{"formula": "C20H12N4S2Se2", "sg": "P21/c, no. 14", "xc": "r2SCAN+rVV10", "mean Bader basin volume (C) [Å³]": 9.4, "mean Bader basin volume (H) [Å³]": 6.4, "mean Bader basin volume (N) [Å³]": 16.1, "mean Bader basin volume (Se) [Å³]": 27.5, "mean Bader basin volume (S) [Å³]": 25.8}
{"formula": "BiRuO4", "sg": "Cmcm, no. 63", "xc": "DFT-r2SCAN", "mean Bader basin volume (Bi) [Å³]": 18.7, "mean Bader basin volume (Ru) [Å³]": 9.7, "mean Bader basin volume (O) [Å³]": 12.3}
{"formula": "CaSnGe", "sg": "Cmcm, no. 63", "xc": "DFT-r2SCAN", "mean Bader basin volume (Ca) [Å³]": 14.8, "mean Bader basin volume (Sn) [Å³]": 33.1, "mean Bader basin volume (Ge) [Å³]": 28.6}
{"formula": "Ac2ZnCrO6", "sg": "P4/mmm, no. 123", "xc": "r2SCAN+U", "mean Bader basin volume (Zn) [Å³]": 7.8, "mean Bader basin volume (Cr) [Å³]": 6.5, "mean Bader basin volume (Ac) [Å³]": 19.9, "mean Bader basin volume (O) [Å³]": 11.6}
{"formula": "CaPtInSn", "sg": "C2/m, no. 12", "xc": "DFT-r2SCAN", "mean Bader basin volume (Ca) [Å³]": 14.2, "mean Bader basin volume (Pt) [Å³]": 27.4, "mean Bader basin volume (In) [Å³]": 24.2, "mean Bader basin volume (Sn) [Å³]": 24.7}
{"formula": "Sr2Sn3O8", "sg": "C2/m, no. 12", "xc": "DFT-r2SCAN", "mean Bader basin volume (Sr) [Å³]": 18.1, "mean Bader basin volume (Sn) [Å³]": 10.3, "mean Bader basin volume (O) [Å³]": 15.9}
{"formula": "V2MnRu", "sg": "Fm-3m", "xc": "DFT-r2SCAN", "mean Bader basin volume (V) [Å³]": 10.3, "mean Bader basin volume (Mn) [Å³]": 13.3, "mean Bader basin volume (Ru) [Å³]": 19.7}
{"formula": "Y2Ni2Al", "sg": "Immm", "xc": "DFT-r2SCAN", "mean Bader basin volume (Y) [Å³]": 16.2, "mean Bader basin volume (Ni) [Å³]": 21.9, "mean Bader basin volume (Al) [Å³]": 17.1}
{"formula": "Pt4Cu7Au", "sg": "P-3m1, no. 164", "xc": "DFT-r2SCAN", "mean Bader basin volume (Pt) [Å³]": 16.4, "mean Bader basin volume (Cu) [Å³]": 11.4, "mean Bader basin volume (Au) [Å³]": 16.6}
{"formula": "Pt3AlSi5", "sg": "C2/c, no. 15", "xc": "DFT-r2SCAN", "mean Bader basin volume (Pt) [Å³]": 25.1, "mean Bader basin volume (Al) [Å³]": 5.5, "mean Bader basin volume (Si) [Å³]": 12.6}
{"formula": "SrZn2In3", "sg": "C2/m, no. 12", "xc": "DFT-r2SCAN", "mean Bader basin volume (Sr) [Å³]": 20.8, "mean Bader basin volume (Zn) [Å³]": 21.5, "mean Bader basin volume (In) [Å³]": 27.5}
{"formula": "Hf2RhGa2", "sg": "C2/m, no. 12", "xc": "DFT-r2SCAN", "mean Bader basin volume (Hf) [Å³]": 15.1, "mean Bader basin volume (Rh) [Å³]": 21.1, "mean Bader basin volume (Ga) [Å³]": 18.3}
{"formula": "PbY2CoO6", "sg": "P21/c", "xc": "r2SCAN+U", "mean Bader basin volume (Pb) [Å³]": 13.3, "mean Bader basin volume (Y) [Å³]": 12.5, "mean Bader basin volume (Co) [Å³]": 9.2, "mean Bader basin volume (O) [Å³]": 13.2}
{"formula": "LaCu4Zn", "sg": "F-43m, no. 216", "xc": "DFT-r2SCAN", "mean Bader basin volume (La) [Å³]": 19.6, "mean Bader basin volume (Cu) [Å³]": 14.4, "mean Bader basin volume (Zn) [Å³]": 16.7}
{"formula": "PdPtCu2", "sg": "P4/mmm, no. 123", "xc": "DFT-r2SCAN", "mean Bader basin volume (Pd) [Å³]": 15.4, "mean Bader basin volume (Pt) [Å³]": 17.1, "mean Bader basin volume (Cu) [Å³]": 10.3}
{"formula": "MgPdCu", "sg": "Cm, no. 8", "xc": "DFT-r2SCAN", "mean Bader basin volume (Mg) [Å³]": 5.4, "mean Bader basin volume (Pd) [Å³]": 22.4, "mean Bader basin volume (Cu) [Å³]": 15.3}